Computed values

According to r2SCAN + T-matrix and Boltzmann transport, interstitial Li in beta-Si3N4 [P63/m] (charge +1, no free-carrier scattering, 1e20 defects/cm³, averaged over directions) (remark: this method missed its lab check on dopants that give free carriers; the defect's scattering is probably a little low; this method makes the pure crystal's conductivity far too high; a defect's relative effect may be much too large; rough, as an atom is too loosely held to be harmonic) has a reduction in lattice thermal conductivity at 300 K of 16 %. According to rev-vdW-DF2, Al6/MoS₂ monolayer, freestanding, with 1 in 16 top S atoms vacant (not reacted with the substrate) (remark: the same calculation in r2SCAN+rVV10 missed its lab check; the flat form isn't level) has an energy of the heaped or upright form less the flat-lying form of -0.01 eV.